Computed values

| formula | symmetry | system | method | remark | result |
|---|---|---|---|---|---|
| orthorhombic beryllium silicon nitride | - | substitutional Se on the N site (site 2 of 2), 1 in every 32 substituted | DFT-LDA | - | total magnetic moment per cell 0.999 μB; largest atomic spin magnetic moment 0.141 μB |
| Ag₃PSe₄ | Pmn2₁, orthorhombic | substitutional Fe on the P site, 1 in every 4 substituted | PBEsol+U | doubtful: the moment doesn't fit the electron count, so bands are partly filled on this k-mesh | total magnetic moment per cell 3.448 μB; largest atomic spin magnetic moment 3.574 μB |
| Al₃AsP₂ | P3m1, trigonal | substitutional Si on the As site, 1 in every 4 substituted | HSE | doubtful: a missing or small moment may come from starting with too little spin, or none | total magnetic moment per cell 0.000 μB; largest atomic spin magnetic moment 0.000 μB |
| K2NiF4-type dicalcium silicate | I4/mmm, tetragonal | substitutional Sb on the Ca site, 1 in every 10 substituted | r²SCAN | - | total magnetic moment per cell 1 μB; largest atomic spin magnetic moment 0.172 μB |
| Ga2Al5P4As3 | P1 | neutral Al vacancy (site 5 of 5), 28-atom cell | vdW-DF2 | doubtful: the moment doesn't fit the electron count, so bands are partly filled on this k-mesh | total magnetic moment per cell 0.668 μB; largest atomic spin magnetic moment 0.103 μB |
| InNbO₃ | - | neutral In antisite on the Nb site in a sheet, calculated in a cell of 30 atoms | GGA-PBEsol | - | total magnetic moment per cell 2 μB |
| Cu3PSe4 | Pmn21 | Fe substituting for Cu (site 2 of 2), 1 in 12 | GGA-PBEsol | - | total magnetic moment per cell 3 μB; largest atomic spin magnetic moment 2.603 μB |
| C₄HfNbV₂ | R3m, rhombohedral | substitutional Mn on the vanadium site (site 1 of 4), 25% Mn-doped | r²SCAN | doubtful | total magnetic moment per cell 2.053 μB |
| rhombohedral AlBiO₃ | - | substitutional Cu on the Bi site, 1 in every 8 substituted | r2SCAN+rVV10 | - | total magnetic moment per cell 2 μB; largest atomic spin magnetic moment 0.849 μB |
| KCaCl₃ (potassium calcium chloride) | Cmcm, orthorhombic | neutral Ca-site vacancy, calculated in a cell of 30 atoms | DFT-LDA | - | total magnetic moment per cell 2 μB |
| Ag₂AsO₆V | P-1, triclinic | substitutional Hf on the vanadium site, 1 in every 4 substituted | r2SCAN+D3(BJ) | - | total magnetic moment per cell 1 μB; largest atomic spin magnetic moment 0.259 μB |
| ilmenite-type nickel titanate | - | substitutional W on the Ti site, 1 in every 8 substituted | AM05 | not the ground state | total magnetic moment per cell 14 μB; largest atomic spin magnetic moment 1.467 μB |